Simulation summary

MnAuO3 (P21/m), neutral Au interstitial, 30-atom cell by PBEsol (remark: not the ground state; doubtful: it relaxed to a cell whose proportions differ from the given one's by over 8%) → net magnetic moment of the simulation cell (spin only) 23.2 μ_B, highest spin moment of any atom 3.404 μ_B
CaH₂O₂ (P3̄m1), V(Ca)[0], 45 atoms per supercell by r2SCAN+D3(BJ) → net magnetic moment of the simulation cell (spin only) 2 μ_B